silicon, complex of Fe at an interstitial site and a Sn substitutional; r²SCAN; ε(+1/0) − Ev 0.28 eV
anti-Ruddlesden-Popper Ca4Sb2O (I4/mmm), C on Sb's site; HSE; ε(+1/0) − Ev 0.12 eV; Ec − ε(+1/0) 1.42 eV; ε(0/−1) − Ev 0.53 eV; Ec − ε(0/−1) 1.02 eV
BaGaNdO4 (P2_12_12_1, no. 19), H at an interstitial site; r2SCAN with HSE06 band edges (remark: 4f levels left out); ε(+1/−1) − Ev 3.24 eV; Ec − ε(+1/−1) 2.24 eV
CsOH·3H2O (P21/c), Cl on O's site, site 4e at 0.0 0.71 0.1; r2SCAN+rVV10 with HSE06 band edges; ε(+1/−1) − Ev 4.21 eV; Ec − ε(+1/−1) 2.30 eV